When HoCrTeO6 (space group P-31c) is calculated with Boltzmann equation in r2SCAN+U, the κ_C/(κ_P + κ_C) at T = 300 K (r2SCAN+U phonon BTE) is 2.32 % and the mean fractional linewidth ⟨Γ/ω⟩ at T = 300 K from the r2SCAN+U phonon Boltzmann equation is 0.76 %.

When Sc6Sb5Te (space group C2/m) is calculated with r2SCAN+rVV10, the G is 44 GPa and the Young's modulus (Y) is 110 GPa.